1. MnPdO4, Cl at the O position (next to 2 Mn and 1 Pd) in a sheet, site fraction 1/24: HSEsol (remark: not the ground state; doubtful) valence band maximum below the vacuum level 7.04 eV
2. ZrPbO4 [No. 109], (1 1 0)-oriented surface, t_film = 7.4 Å: r²SCAN valence band maximum below the vacuum level 7.82 eV